* LaSeCl in Pmmn: DD-r²SCANH calculated band gap 3.7 eV
* TiMoS2Te2 in P-6m2, in the unit cell of ZrMoS2Te2: r²SCAN+rVV10 electronic density of states near the Fermi level (within about 0.2 eV) 0.591 states/eV per atom, degree of spin polarisation around EF 36.64 %, maximum local spin moment 0.139 μ_B
* LaCuS2 in P63/mmc: hybrid DFT (HSE06) ρ 3.734 g/cc, ⟨dNN⟩ 2.326 angstrom, a-axis length 4.412 angstrom, unit-cell edge length c 14.06 angstrom, mean radius of the first coordination shell around the sulfur site 2.136 angstrom; vs measured: LaCuS2 (monoclinic, P21/c): density 5.29 g/cm³ (single crystal, directly measured density)
* Sr-Au-Ag compound Sr4AuAg3 in Pmm2, in the unit cell of Sr4AuZn3: vdW-DF2 electronic density of states near the Fermi level (within about 0.2 eV) 0.617 states/eV per atom
* Pb2YSbO6 in Fm-3m, in the unit cell of Ba2YSbO6: DFT (r2SCAN) E_onset (α = 10 μm⁻¹) 3.729 eV, optical reflectance for 589 nm light 18.26 %, refractive index at 589 nm 2.492, imaginary part of the refractive index at 589 nm 0.000, refractive index at 193 nm 1.941, imaginary part of the refractive index at 193 nm 1.872
* calcium palladium phosphide CaPdP in P63/mmc, in the unit cell of SrPdP: vdW-DF-cx electronic density of states near the Fermi level (within about 0.2 eV) 0.587 states/eV per atom
* C6H16ClIN2Zn in C2/c, at p = 3 GPa: r²SCAN+D3(BJ) (remark: without LO-TO splitting) highest-frequency Γ mode without LO–TO splitting 3200 cm^-1
* WSO6, sheet: DFT-PBEsol electronic density of states near the Fermi level (within about 0.2 eV) 0.223 states/eV per atom
* titanium niobium tantalum carbide TiNb2TaC4 in P2/m, [100], [010] shear strain component = +1.2%: DFT (r2SCAN) ⟨dNN⟩ 2.206 angstrom, min. Nb–1NN distance 2.223 angstrom, distance from niobium to the furthest atom in its first coordination sphere 2.247 angstrom
* KCdFBrCl in Cm: DFT-PBEsol electron band mass 0.42 m0
* GeH3BCl5NSi in P21/m, at p = 2 GPa: HSE06+D3 calculated Eg (direct) 6.359 eV
* C15 TaCo2 in Fd-3m: DFT-PBEsol electronic density of states near the Fermi level (within about 0.2 eV) 1.410 states/eV per atom, degree of spin polarisation around EF -16.42 %, maximum local spin moment 0.292 μ_B